Compound & Space group & Functional & ΔE_hull [meV atom⁻¹] & Cohesive energy [eV per atom] & Volumetric mass density [g/cm3] \\
\hline
rhombohedral Cs₂Si(OH)₆ & R3̄ & DFT-r2SCAN & 75 & 4.07 & 3.49 \\